DFT results

## monoclinic O2Zr, arsenic replacing zirconium, q = -1
r2SCAN results
on-site force constant of As along the softest direction: 17.5 eV/Å²
on-site force constant of As along the intermediate principal axis: 20.7 eV/Å²
As self-force constant along the stiffest principal axis: 24.2 eV/Å²

## wurtzite BeO (P63mc, no. 186), arsenic replacing oxygen, q = -1
r2SCAN results
direction-independent on-site spring constant k of arsenic: 29.6 eV/Å²